Simulation summary

formula	case	theory	remark	relative energy with respect to the polar structure [meV per 5-atom cell]
an α-In2Se3-type monolayer of In2SSe2 (Se-In-S-In-Se from the bottom)	in a form that is polar, but stacked as AbBaC, on the polar form's lattice	PBEsol	not checked against measurements	10.05